| formula | space group | system | method | remark | result |
|---|---|---|---|---|---|
| rearranged, initially bare monoclinic ZrO₂(001) surface at an adsorbed HBr coverage of 8.4 nm⁻² | - | reaction HBr(g) → HBr(surface, split or whole), simulation cell with a 1.07 nm² cross-section parallel to the surface | RPBE//r2SCAN+rVV10 | not checked against measurements; a rebuilt layer, which a real surface needn't reach | mean reaction energy (from zero up to this coverage) -0.60 eV; mean reaction energy (from 5.6 per nm² up to this coverage) -0.59 eV |
| otherwise uncovered (110) surface of GaSb | - | reaction PH3(g) + Cl* → PH2* + HCl(g) (exchange with a surface group; the molecule's H atom bonds to the surface group's Cl atom, and the rest of the molecule stays on the surface) at a surface Ga atom, adjacent Sb-H group, surface supercell of 1.58 nm² | transition-state theory on rev-vdW-DF2//r2SCAN+rVV10 | not checked against measurements; the products lie above the transition state; the saddle may be that of another motion | log10 of the rate of crossing the barrier in s⁻¹ (from the gas at 1 Torr, per free site, 400 °C) 0.7; log10 of the rate of crossing the barrier in s⁻¹ (from the gas at 1 Torr, per free site, 550 °C) 1.2; log10 of the rate of crossing the barrier in s⁻¹ (from the gas at 1 Torr, per free site, 700 °C) 1.6; log10 of the rate constant of crossing the barrier in s⁻¹ (from the adsorbed state, 400 °C) 5.8; log10 of the rate constant of crossing the barrier in s⁻¹ (from the adsorbed state, 550 °C) 7.2; log10 of the rate constant of crossing the barrier in s⁻¹ (from the adsorbed state, 700 °C) 8.1 |
| 3C-SiC | F-43m | Au on Si's site, 3C polytype, charge +2, spin 1/2, about C3v symmetry, nucleus: Si with 4 C at 1.87 to 1.88 Å, 1.88 Å from the atom with the most spin, mean of 3 alike | PBEsol on HSE06 geometries | - | net spin on the atom (in its Voronoi cell) 0.010 electrons |
| gas-phase protolysis MoHCp(CO)3 + HCl → MoCpCl(CO)3 + H2 | - | - | PBE0-D3(BJ)//ωB97X-D3(BJ) | the same calculation in ωB97M-V missed its lab check on activation energies | activation enthalpy at 298 K (from separated reactants, singlet path) 142.4 kJ/mol |
| uncovered (0001) surface of beta-phase Si₃N₄ | - | etch step *Si + *NH2 + HBr(g) → *Si-Br + NH3(g) (HBr turning NH2 into NH3; once the site has reacted with 2 HBr), computational cell spanning 1.50 nm² in the surface plane | HSE06-D3(BJ)//r2SCAN+rVV10 | the surface is metastable, as it has a lower form | calculated gap of the thin slab with its surface states (before the step) 3.49 eV; highest occupied level of the slab (before the step, relative to vacuum) -6.59 eV; lowest unoccupied level of the slab (before the step, relative to vacuum) -3.10 eV; calculated gap of the thin slab with its surface states (at the transition state) 2.40 eV |
| reaction Al(CH3CH(CH2)CH3)Cl2* → AlCl2* + CH3CH(CH2)CH3* on Al/Cu-terminated η2-CuAl(001) (axes b < c < a) | - | - | RPBE//rev-vdW-DF2 | - | activation barrier from the adsorbed reactant 0.69 eV; energy of the transition state relative to the gas-phase reactant -0.44 eV |
| gaseous SnH3(SMe) | - | name: trihydrido(methanethiolato)tin | G0W0@ωB97X-D3(BJ)//ωB97X-D3(BJ) | not checked against measurements | binding energy of occupied level 2 (counted from the highest, with levels of like energy grouped) 10.5 eV; binding energy of occupied level 3 (counted from the highest, with levels of like energy grouped) 11.9 eV; binding energy of occupied level 4 (counted from the highest, with levels of like energy grouped) 12.1 eV; binding energy of occupied level 5 (counted from the highest, with levels of like energy grouped) 12.9 eV; binding energy of occupied level 6 (counted from the highest, with levels of like energy grouped) 15.1 eV; binding energy of occupied level 7 (counted from the highest, with levels of like energy grouped) 17.0 eV |
| α-cristobalite SiO2(101) with 4.9 F per nm² | - | C atom (bonded to 3 H and C; one of 2 alike) of intact adsorbed AlMe2(OiPr), coverage 0.61 per nm² | r2SCAN ΔSCF on r2SCAN+rVV10 geometries | its lab check passed, but had no case like this | core-level C 1s binding energy (from the vacuum level of the adsorbate-free surface, calibrated to one measured line) 291.18 eV |
| gaseous BHF | - | name: fluorohydridoboron | binary-encounter-Bethe (BEB) theory on G0W0 levels//ωB97X-D3(BJ) | not checked against measurements | electron-impact ionization rate coefficient (Maxwellian electrons, kT = 2 eV) 9.5e-17 m³/s; electron-impact ionization rate coefficient (Maxwellian electrons, kT = 3 eV) 6.5e-16 m³/s; electron-impact ionization rate coefficient (Maxwellian electrons, kT = 5 eV) 3.9e-15 m³/s; electron-impact ionization rate coefficient (Maxwellian electrons, kT = 10 eV) 2.1e-14 m³/s |
| (101̄0) face of AlN whose topmost Al atoms each carry one OH and whose topmost N atoms each carry one H | - | band of the bend of NH bonded to three Al (the higher in wavenumber of 2 such; one mode per cell) at the reacting site before the step O-H* + HfCl4 → O-HfCl3* + HCl, cell covering 0.9 square nanometres | HSE06-D3(BJ) | - | harmonic wavenumber 1004 cm-1 |
| amorphous In-Ga-O with In:Ga = 3:1 | - | O atom (bonded to 3 In and 1 Ga; 3.56 Å from the defect) at an O vacancy (charge 0; the missing O was bonded to 3 In and 1 Ga; nearest metals Ga at 1.6 Å, In at 2.0 Å, In at 2.3 Å, In at 2.7 Å and Ga at 3.4 Å) | HSE06 on r2SCAN geometries | such values missed their lab check; a learned potential made the glass; it may ionize in a larger cell | quadrupole coupling C_Q of ¹⁷O 2.67 MHz |
| hydroxylated α-Al2O3(0001), with 15.3 bridging OH per nm² | - | band of the symmetric Hf-O stretch of O bonded to two Al and Hf (mixed with the skeletal bend at Al bonded to six O; symmetric Al-O stretch of O bonded to two Al and Hf; one mode per cell) at the reacting site after the step O-H* + (O)2HfCl2* → (O)3HfCl* + HCl (earlier: HfCl4 binds at O-H and loses Cl as HCl, then the grafted group loses Cl as HCl to another O-H), 1.4 nm² cell | rev-vdW-DF2 | not checked against measurements; the product may have lower forms | infrared intensity (per cell, field normal to the surface) 160 km/mol |
| a-In–Ga–Zn–O with cation ratio In:Ga:Zn = 3:1:1 | - | O atom (bonded to 4 In; 3.25 Å from the defect) at an O vacancy with one H 2.2 Å away (charge -1; as H on metal; the missing O was bonded to 2 In and 1 Zn; the metals nearest to the vacant site are In at 1.6 Å, Zn at 1.7 Å, In at 2.4 Å, Ga at 3.3 Å and In at 3.5 Å) | r2SCAN meta-GGA | such values missed their lab check; a learned potential made the glass; it may ionize in a larger cell; metals trap two of the electrons, and in HSE06 such forms are almost never as stable as charge +1 | quadrupole coupling C_Q of ¹⁷O 2.15 MHz; field-gradient asymmetry η 0.86 |
| HfF₄(1̄11) | - | reaction Hf* + 4 F* + HNMe2(g) → Hf vacancy + HfF3(NMe2)(g) + HF(g) at a top Hf atom (originally bonded to 6 F), simulation cell with a 1.78 nm² cross-section parallel to the surface | r2SCAN+rVV10 | this method missed its lab check on which materials etch | overall reaction energy per atom removed 4.06 eV |
| hafnon (hafnium orthosilicate) | - | complex of an Y-for-Hf substitution and a P-for-Si substitution, charge -1, spin 1/2, about C1 symmetry, nucleus: O with 1 P at 1.58 Å, 1 Hf at 2.24 Å and 1 Y at 2.32 Å, 1.58 Å from the atom with the most spin | r2SCAN on HSE06 geometries | this charge is never the stable one; in a test radical the isotropic part was over 25% off the all-electron value | isotropic ¹⁷O hyperfine coupling a -9.19 MHz; axial ¹⁷O hyperfine coupling b (A∥ = a + 2b) -3.18 MHz |
| NH₂O⁻-mediated Ge–Si bond scission in the SiGe model cluster Ge(SiH₃)₂(OH)-SiH₃ in water | - | associative pathway, 3 additional explicit waters, etchant concentration 1 mol/L | LC-ωPBE-D3(BJ)/SMD//B3LYP-D4 | this method missed its lab check; the change with temperature is unreliable; ωB97M-V's barriers for Ge and SiGe are far above those from measured etch rates | log10 of the Eyring rate per bond in s⁻¹ (80 °C, 1 mol/L of etchant) -3.9 |